First-principles data

bare rutile SnO2(110), ordered monolayer of the phosphonic acid C6H6F9O3P (R-PO(OH)2 → RPO3H* + H*, R = 1H,1H,2H,2H-perfluorohexyl, H* on a surface anion), 1.86 molecules per square nanometre, with 2 in the computational cell
functional: r²SCAN+rVV10 on rev-vdW-DF2 geometries
remark: not checked against measurements; sensitive to the slab's thickness; protons moved, so the layer isn't quite the equation's product
ΔE_rxn per molecule (vs uncoated surface + gas, negative if favourable): -4.97 eV

wurtzite-phase Al0.86Sc0.14N(0001) layer between two iridium (111) contacts held at the same potential, tFE = 8 cation layers, ordered alloy (minority-cation zigzag chains), Ir (fcc) strained to the FE, abrupt interfaces, single domain
functional: LDA on r²SCAN+rVV10 geometries
remark: the same calculation in r2SCAN+rVV10 missed its lab check; includes any change in the interface's bonding
ΔφBn on switching P from pointing toward the electrode to pointing away from it: -0.28 eV

gaseous ZnCl2(NH3), name: amminedichlorozinc
functional: binary-encounter-Bethe (BEB) theory on G0W0 levels//ωB97X-D3(BJ)
remark: not checked against measurements
total electron-impact ionization cross section at 12 eV: 0.441 Å²
total electron-impact ionization cross section at 15 eV: 2.20 Å²
total electron-impact ionization cross section at 20 eV: 4.88 Å²
total electron-impact ionization cross section at 30 eV: 8.76 Å²
total electron-impact ionization cross section at 50 eV: 12.0 Å²
total electron-impact ionization cross section at 70 eV: 12.8 Å²

clean (111) surface of Ni, reaction SiH4 → SiH3* + H* (dissociative adsorption), 0.83 nm² slab cell
functional: r²SCAN+rVV10
zero-point vibrational contribution to the energy of reaction, with the separated reactants as the zero of energy and the product as the final state: -0.03 eV

ionization equilibrium [Ta(C2H3O2)(OH)5]⁻ ⇌ H⁺ + [TaO(C2H3O2)(OH)4]²⁻ in water, ligand, in any protonation state: acetate
functional: DLPNO-CCSD(T)/CBS//B3LYP-D4 plus ωB97M-V/SMD solvation with no outer waters and a literature proton hydration energy
remark: the same calculation in ωB97M-V/SMD missed its lab check; the method's mean absolute error on like measurements is 4.4 log units
negative base-10 logarithm of the acid dissociation constant at 25 °C: 7.8

reaction SiCl4* → SiCl3* + Cl* on Si-terminated PtSi(011) (axes b < a < c) precovered with 3.8 CH3 per nm², simulation cell of 1.58 nm² in the surface plane
functional: harmonic transition-state theory on r²SCAN+rVV10//rev-vdW-DF2
remark: the same calculation in rev-vdW-DF2 missed its lab check on clean surfaces' barriers; the saddle is mainly another motion than the bond's breaking; may be too fast, as any rise to the separated fragments isn't counted
log10 of the forward rate constant in s⁻¹ at 200 °C: 7.4
log10 of the forward rate constant in s⁻¹ at 300 °C: 8.2
log10 of the forward rate constant in s⁻¹ at 400 °C: 8.8
log10 of the probability of reaction per impinging gas molecule at 300 °C, provided the layer does not block it: -3.7

interstitial B inside the layer in free-standing monolayer 1T-SnS2
functional: HSE06
remark: the defect holds the carrier little better than the perfect sheet does; a charge is only barely stable; such values missed their lab check
ε(+1/+2) − Ev: 0.13 eV
Ec − ε(+1/+2): 2.39 eV
Fermi-level position of the +2/+1 charge-state transition, with the vacuum level as zero: -7.31 eV

TaN/o-Hf0.5Zr0.5O2/TaN stack in short circuit ((001)-oriented Pca2_1 film, Ta-terminated (111) electrodes), 8 cation planes thick, ordered alloy, rock-salt TaN strained to fit the film, abrupt single-domain model, polarization counted from cubic fluorite, with 1/2 O removed and 1/2 N added for each outermost cation at its top interface, polarized away from the top interface
functional: r²SCAN+rVV10
remark: not checked against measurements
avg. out-of-plane polar cation–anion offset (bulk): 0.29 Å

clean Si0.5Ge0.5(100)-p(2×2) with buckled dimers, surface Si atom (bonded to Si and 2 Ge, and to O of the adsorbate; 0.5 Å below the adsorbate-free surface's top heavy atom) beside intact adsorbed O3, surface concentration Γ = 0.82 nm⁻²
functional: HSE06 ΔSCF on r²SCAN+rVV10 geometries
remark: one random arrangement of the alloy; at best metastable, as a reacted form is lower
binding energy Eb of the silicon 2p3/2 level with respect to the vacuum level of the surface without adsorbates (calibrated to one measured line): 104.64 eV
Si 2p3/2 CLS relative to the substrate component: 0.42 eV

(10-10) surface of AlN with one F bonded to each surface Al and one H bonded to each surface N, recoil ejection of H from the surface, H bonded to 1 surface N atom and 0.64 Å lower than the highest atom, initial velocity along the outward normal, 0.93 nm² supercell, T = 0 K
functional: r²SCAN molecular dynamics
remark: not checked against measurements
threshold energy for recoil ejection: 5.36 eV
recoil threshold energy normalised by the frozen-atom removal energy: 1.04

4H-SiC(000-1) slab whose top-layer C atoms are each capped with a single H, etch step H2O2(g) → H2O (near the surface, with no covalent bond to it) + O (on the site's neighbour Si and a further C), with the surface's Si-C parted (the first reaction of H2O2 near the C-Si back bond of (*Si)3CH), periodic slab with a lateral area of 0.98 nm²
functional: HSE06-D3(BJ)//r²SCAN+rVV10
remark: a structure isn't fully relaxed; on the hexagonally stacked one of this polytype's two terraces
computed transition-state bandgap of the thin slab with surface states: 1.47 eV

the reaction HCHO* → CH2* + O* on Ru(0001) precovered with 2.5 acac per nm², 1.59 nm² cell, acac: acetylacetonate
functional: harmonic transition-state theory on optB88-vdW//rev-vdW-DF2
remark: the same calculation in rev-vdW-DF2 missed its lab check on clean surfaces' barriers; the barrier may be too high, as the path starts above the reactants' lowest state
log10 of the forward rate constant in s⁻¹ at 200 °C: 3.0
log10 of the forward rate constant in s⁻¹ at 300 °C: 4.8
log10 of the forward rate constant in s⁻¹ at 400 °C: 6.0
log10 kb (s⁻¹ per site, unit coverages) at 300 °C: -4.6

cubic ordered Mg0.25Zn0.75Se (P-43m), Ar interstitial, chemically ordered alloy
functional: r²SCAN
remark: the guest may have taken a host atom's site
Bader charge of the Ar atom in charge state +2: -0.06 e

gaseous Fe(C7H7O2)(C5H5) (C7H7O2 has SMILES COC([O-])=C1C=CC=C1), from the crystal, s.g. P21/c, 8 f.u./primitive cell
functional: rev-vdW-DF2
permanent electric dipole moment (μ): 2.32 D
Fe-C bond length (avg.): 2.034 Å

substitutional Nb impurity at a lattice site 4.3 Å beneath the (111) surface of Rh
functional: rev-vdW-DF2
height of Nb relative to the top atomic plane of the clean surface: -4.32 Å
Nb displacement from the ideal lattice site: 0.02 Å
distance between Nb and the closest Rh atom: 2.67 Å
Bader charge of the niobium atom: 1.40 e
maximum atomic displacement d_max in the host: 0.07 Å

low-cristobalite SiO2(101) (single-silanol coverage: 4.9 nm⁻²), band of the Si-O stretch of OH bonded to Si (mixed with the motion of the slab's own bonds; 4 modes per cell) at the reacting site after the step O-H* + SiMe3Cl → O-SiMe2Cl* + CH4, lateral cell size 1.6 nm²
functional: r²SCAN+rVV10
remark: such values missed their lab check in r2SCAN+rVV10; the product may have lower forms
harmonic wavenumber of the lowest mode in the band: 951 cm⁻¹
position of the band's highest-lying mode in the harmonic approximation: 979 cm⁻¹
harmonic wavenumber for polarization perpendicular to the surface: 976 cm⁻¹
infrared absorption wavenumber (harmonic approx., in-plane field): 969 cm⁻¹

antipolar orthorhombic (Pbca) ZrO2 with Ga on 12.5% of the cation sites and compensating vacancies on 3.12% of the O sites, clamped to the polar phase's (111) plane at 0% biaxial strain, in its own lowest orientation, one quasi-random Zr28Ga4O62 cell
functional: r²SCAN
remark: not checked against measurements
smallest pseudocubic lattice constant: 5.036 Å
second-longest pseudocubic lattice parameter: 5.086 Å
longest pseudocubic lattice constant: 5.255 Å

isolated manganese adatom on the (0001) surface of titanium subjected to 3% tensile biaxial strain
functional: RPBE
remark: not checked against measurements; functionals disagree on its spin
surface exchange barrier: 0.938 eV

ordered Hf0.5Zr0.5O2 (Pc), W–O defect pair (W_Hf–O_i), polar orthorhombic phase, Hf and Zr in alternate (001) planes, charge -1, spin 1/2, about C1 symmetry, nucleus: Hf with 7 O at 2.02 to 2.35 Å, 3.66 Å from the atom with the most spin
functional: PBEsol on HSE06 geometries
remark: hardly checked against measurements for such a metal; the isotropic part lacks core polarization
¹⁷⁷Hf Fermi contact hyperfine interaction: 10.0 MHz
dipolar ¹⁷⁷Hf hyperfine coupling constant T (A∥ = a_iso + 2T): 0.55 MHz

Ge(001)-(2×1)-H surface, reaction Si2H6(g) + H* → Si2H5* + H2(g) (exchange with a surface group; the molecule's Si atom gives one of its own H atoms to the leaving group, and takes the surface's) at a surface Sn atom next to Ge, 2.56 nm² slab cell
functional: ωB97M-V//r²SCAN+rVV10
remark: not checked against measurements
adsorption energy before reaction, E(adsorbed) − E(separated): -0.47 eV
reaction energy ΔE, separated reactants → separated products: -0.52 eV
energy of reaction from isolated reactants to adsorbed products, before any product desorbs: -0.60 eV
energy required to desorb the gaseous product: 0.08 eV

clean (-111)-oriented monoclinic HfO2 surface, C atom (bonded to H, N and 2 C; one of 2 alike) of intact adsorbed SiH3(NiPr2), surface concentration Γ = 0.76 nm⁻²
functional: PBEsol ΔSCF on r²SCAN+rVV10 geometries
remark: not checked against measurements; at best metastable, as a reacted form is lower
core-level C 1s binding-energy shift (relative to C bonded to H, N and 2 C in gaseous SiH3(NiPr2)): -0.74 eV

hydroxyl-terminated α-Al2O3(0001) at a bridging OH coverage of 15.3 nm⁻², C atom (in a molecule with no bond to the surface; bonded to 2 H and 2 C; one of 4 alike) of intact adsorbed HexSH, surface concentration Γ = 0.73 nm⁻²
functional: PBEsol ΔSCF on r²SCAN+rVV10 geometries
remark: its lab check passed, but had no case like this
binding energy Eb of the carbon 1s level with respect to the vacuum level of the surface without adsorbates (calibrated to one measured line): 289.72 eV

gaseous Ni(CO)2(N2), name: dicarbonyl(dinitrogen)nickel
functional: ωB97M-V//ωB97X-D3(BJ)
remark: not checked against measurements; unsure, as CCSD(T) disagrees; the double hybrid and the other functionals disagree
IP_vert: 7.83 eV

short-circuited Pt(001)/BaTiO3(001)/Pt(001) capacitor with a tetragonal P4mm film, 17 cation planes thick, ending in BaO, fcc Pt strained to fit the film, abrupt single-domain model, with La in place of all the outermost cations at its top interface, polarized away from the top interface, reached by spontaneous reversal from the opposite polarity, planes counted from the interface that the polarization points away from
functional: r²SCAN+rVV10
remark: not checked against measurements
average Bader charge of the cations in cation plane 13: 1.56 e
average Bader charge of the cations in cation plane 14: 2.28 e
average Bader charge of the cations in cation plane 15: 1.56 e
average Bader charge of the cations in cation plane 16: 2.27 e
average Bader charge of the cations in cation plane 17: 1.54 e

cleavage of the Si–Ge bond by HF in water for the Si(GeH3)(OH)2-GeH3 cluster model of SiGe, plus 4 explicit H2O, etchant conc. 1 M, proceeding associatively
functional: ωB97M-V/C-PCM//B3LYP-D4
remark: this method missed its lab check
Gibbs energy change ΔG for forming the prereaction complex from the separated reactants at 25 °C: 22.5 kJ/mol
Gibbs free energy of the first transition state (Si-F bond formation and 3 H transfers) relative to the separated reactants at 25 °C: 62.4 kJ/mol
free energy of intermediate 1 (adduct) at 25 °C with respect to the separated reactants: 52.1 kJ/mol
ΔG‡(TS2) with respect to the separated reactants for Si–Ge bond scission at 25 °C: 56.2 kJ/mol
relative Gibbs energy ΔG of INT2 (bond cleaved, incoming group bound to the central atom, 25 °C, separated reactants as zero): 46.3 kJ/mol
ΔG(separated reactants → product complex) at 25 °C: -86.9 kJ/mol

Al(OH)2(H2O)-NH2 + Br2 reaction in water (Al–N bond oxidation, cluster model of AlN), 3 extra explicit H2O, [etchant] = 1 M, multistep oxidation pathway
functional: ωB97M-V/SMD//B3LYP-D4
remark: this method missed its lab check; the change with temperature is unreliable; the metal has fewer neighbors than in many solids, so may react far more easily than its film; the metal may hold too few waters; ωB97M-V's barriers on metals are below measured ones
activation free energy at 80 °C (largest rise from the reactants or any earlier minimum): 111.6 kJ/mol
common logarithm of the transition-state theory (TST) rate per bond per second in 1 molar etchant at 80 °C: -3.6

bare InAs(110), surface In atom (bonded to 3 As, and to N of the adsorbate; 0.2 Å below the adsorbate-free surface's top heavy atom) beside the adsorbed product of the step Hf(NMe2)4 → Hf(NMe2)3* + NMe2*, coverage 0.64 per nm²
functional: r²SCAN on r²SCAN+rVV10 geometries
remark: the product may have lower forms
ground-state Bader charge of In: 1.02 e
Bader charge of In with the core hole (hole charge included): 1.16 e

unsupported (11-20) nanosheet of 10 cation layers taken from the wurtzite polymorph of GaN (P6_3mc), double-sided H2O adsorption, 3 per side per 29 Å² cell
functional: one-shot HSE06 on r²SCAN+rVV10 orbitals and geometries
remark: not checked against measurements; sensitive to the arrangement of H
IE shift vs. bare film (from bulk Ev, avg. of both faces): -0.39 eV

c-In2O3, H–O defect pair (H_i–O_i), spin magnetic moments of 1 and 0 μB in charge states +2 and +1, respectively, metastable in charge state +1
functional: HISS
remark: the pair isn't bound at some charges; such values missed their lab check
Eem for electron capture at q = +2 (vertical, if radiative): 0.76 eV

ZnO, F–Sn defect pair (F_O–Sn_Zn), lowest-energy structure taken separately for each charge
functional: DD-r²SCAN
remark: not checked against measurements
relaxation volume in charge state +1 with the Fermi level at the valence band maximum: 11.6 Å^3
Ω_rel for q = +1 with EF at the conduction-band minimum: 14.1 Å^3
linear strain dependence of the formation energy under in-plane biaxial tension on (001), defect charge +1, Fermi level pinned at the valence band edge: -155 meV/%
strain derivative of the defect formation energy for uniaxial stress along [100] (tensile strain positive), charge state +1, EF at the VBM, minimum over defect orientations: -55 meV/%
max. dE_f/dε over orientations (uniaxial stress ∥ [100], tensile ε > 0, q = +1, EF = E_VBM): -17 meV/%

clean (111) surface of platinum, C atom (in CH3Al; bonded to 3 H and Al) of reacted AlMe3 (split into CH3Al (on Pt) and 2 × CH3 (on Pt)), surface concentration Γ = 0.94 nm⁻²
functional: r²SCAN ΔSCF on r²SCAN+rVV10 geometries
remark: its lab check passed, but had no case like this; other products may be lower
C 1s core-level binding energy (CLBE, Fermi-level reference, aligned to one measured peak): 283.24 eV

homogeneous gas-phase protolytic reaction between Hf(CH3O)4 and PH3 producing Hf(CH3O)3(PH2) and CH3OH
functional: CCSD(T)//ωB97X-D3(BJ)
remark: the same calculation in ωB97M-V missed its lab check on transition metals' reaction enthalpies
enthalpy of reaction at 298 K: 110.4 kJ/mol